{"compound": "methylated amorphous SiO2 (a model of SiOCH), with 2.8 Si-CH3 and 1.4 OH per nm²", "system": "reaction ethanedithiol → C2H5S2* + H* (by S-H scission, opening one of the surface's Si-O bonds; ethanedithiol = 1,2-ethanedithiol), 1.45 nm² cell", "method": "r2SCAN+rVV10", "remark": "one patch of a glass that a learned potential made; the slab may have a lower form", "Bader charge of the reacting Si atom at the transition state [e]": 3.26, "Bader charge of the reacting O atom at the transition state [e]": -1.57, "Bader charge of the reacting S atom at the transition state [e]": -0.52, "Bader charge of the reacting H atom at the transition state [e]": 0.44}
{"compound": "low-density amorphous InGaZnO₄ (5.53 g/cm³)", "system": "O atom (bonded to 2 In and 1 Ga at 1.85 to 2.06 Å), pristine, quenched model 5", "method": "LAK on r2SCAN geometries", "remark": "such values missed their lab check; a learned potential made the glass", "quadrupole coupling C_Q of ¹⁷O [MHz]": 3.77}